Crystal, Case, Method, Remark, Length of the new O-H bond in the product [Å]
"a-SiO2 surface, OH coverage 4.1 nm⁻²", "etch step (*O)SiF3 + H2O(g) → *OH + SiF3(OH)(g) (H2O breaking the last Si-O back bond; once the site has reacted with 1 HF), site with one Si atom initially bonded to three F (1.56, 1.57, 1.57 Å) and one O (1.59 Å), 1.45 nm² surface cell", r2SCAN+rVV10, "one patch of a glass that a learned potential made; one site of one small amorphous model; the surface is metastable, as it has a lower form", 0.96